Simulation summary

Compound & System & Functional & Remark & Result \\
\hline
Br/Si(001)-(2×1), Br-covered everywhere but the reaction site & reaction SiH4(g) → SiH3* + H* (dissociative adsorption) at the two atoms of one dimer (bare Si and bare Si), 2.36 nm² supercell & RPBE//r2SCAN+rVV10 & not checked against measurements & adsorption energy of the reactant before it reacts (negative values mean binding) 0.06 eV; reaction energy ΔE, separated reactants → product -1.60 eV \\
amorphous SiO2 with 4.1 OH per nm² & etch step (*O)3SiF + CF2(g) → (*O)2SiF-CF2-*O (CF2 inserting into the Si-O back bond), at a site with one Si that starts bonded to F at 1.56, O at 1.61, O at 1.62 and O at 1.63 Å, whose 1.61 Å bond breaks, 1.45 nm² cell & r2SCAN+rVV10 & not checked against measurements; one patch of a glass that a learned potential made; one site of one small amorphous model; the surface is metastable, as it has a lower form & ΔE_ads prior to reaction (< 0 when bound) -0.48 eV; ΔE (separated reactants → product) -0.71 eV; reaction energy ΔE at the best site identified (product minus isolated reactants) -1.88 eV \\
hydroxylated α-Al2O3(0001) with 15.3 bridging OH/nm² & reaction O-H* + MoOCl4 → O-MoOCl3* + HCl (first ligand exchange), 1.37 nm² supercell & rev-vdW-DF2//r2SCAN+rVV10 & not checked against measurements & adsorption energy of the reactant before it reacts (negative values mean binding) -0.77 eV; reaction energy ΔE, separated reactants → separated products -0.21 eV; reaction energy at the most stable site found, from separated reactants to separated products -0.74 eV; E(adsorbed products) − E(separated reactants), before desorption -0.74 eV; E_des of the gaseous product 0.53 eV \\
β-Si3N4(0001) surface with 6.0 NH2/nm² and 6.0 NH/nm² & reaction N-BCl2* + N2H4 → N-BCl(NHNH2)* + HCl (co-reactant's ligand exchange; following N-H* + BCl3 → N-BCl2* + HCl; the grafted B is bonded to one NH of the surface), 1.50 nm² supercell & HSE06-D3(BJ)//r2SCAN+rVV10 & not checked against measurements & adsorption energy of the reactant before it reacts (negative values mean binding) -1.11 eV; reaction energy ΔE, separated reactants → separated products -0.27 eV; E(adsorbed products) − E(separated reactants), before desorption -0.64 eV; E_des of the gaseous product 0.37 eV \\